Computed values

Zr2CuZn6 (P6/mmm); rev-vdW-DF2 (remark: doubtful: it includes the strain energy of another functional's geometry); formation energy from the elements -0.17 eV atom⁻¹
CdSn$_2$ZnO$_4$ (Pm, no. 6); optB88-vdW; formation energy from the elements -1.41 eV atom⁻¹
TiVN (P4/nmm, no. 129); PET-OMat-S (machine-learned potential); formation energy from the elements -1.21 eV atom⁻¹
Re2S2SeTe (P3m1); rev-vdW-DF2; formation energy from the elements -0.10 eV atom⁻¹
Ta4W2Mo3 (P-3m1); PET-MAD-S 1.6 (machine-learned potential); formation energy from the elements -0.12 eV atom⁻¹
La$_4$Te$_3$SeS$_3$ (C2, no. 5); DFT-PBEsol; formation energy from the elements -1.79 eV atom⁻¹
Ti$_2$InN (R$\bar{3}$m, no. 166); r²SCAN+SOC; formation energy from the elements -1.18 eV atom⁻¹
NaCu2AsTe4 (I-42m); PET-OMat-S (machine-learned potential); formation energy from the elements -0.15 eV atom⁻¹
HgZn2SeTe2 (P3m1); DFT-HSE06 (remark: doubtful: it includes the strain energy of another functional's geometry); formation energy from the elements -0.53 eV atom⁻¹
Fr$_2$LiTl$_3$Cl$_6$ (Amm2, no. 38); DFT-r2SCAN; formation energy from the elements -1.55 eV atom⁻¹
WNbGeSi3 (P4/mmm); MS2; formation energy from the elements -0.26 eV atom⁻¹
La$_3$BiO$_3$ (C2/m, no. 12); MACE-MPA-0 (machine-learned potential); formation energy from the elements -2.92 eV atom⁻¹